{"formula": "triclinic GaAsS3Se", "sg": "P1", "xc": "LDA", "remark": "doubtful", "directionally averaged hole effective mass (harmonic mean) [m₀]": 0.907}
{"formula": "AgCuCl6", "sg": "R-3", "xc": "PBEsol", "formation energy [eV atom⁻¹]": -0.3}
{"formula": "tetragonal WCoIrRh", "sg": "I-4m2", "xc": "PBEsol", "formation energy [eV atom⁻¹]": -0.2}
{"formula": "rhombohedral LuIn3C6N12", "sg": "R3", "xc": "r2SCAN", "ρ_calc [g/cm³]": 3.990, "nearest-neighbor distance averaged over all atoms [Å]": 1.405, "unit-cell edge length a [Å]": 6.139, "unit-cell edge length c [Å]": 29.06, "mean interatomic distance between lutetium and its 6 nearest neighbouring atoms [Å]": 2.289, "mean interatomic distance between indium and its 6 nearest neighbouring atoms [Å]": 2.246}
{"formula": "rhombohedral As2Sb2S3Se3", "sg": "R3m", "xc": "TM", "directionally averaged hole effective mass (harmonic mean) [m₀]": 0.638}
{"formula": "cubic Ga4P3Bi", "sg": "P-43m", "xc": "r2SCAN", "volume [Å3/atom]": 23}
{"formula": "Li2Bi2O2SSe", "sg": "P4mm", "xc": "r²SCAN+D3(BJ)", "volume [Å3/atom]": 17}
{"formula": "monoclinic Na2AuCuSe2", "sg": "C2/m", "xc": "r²SCAN+D3(BJ)-ATM", "volume [Å3/atom]": 25}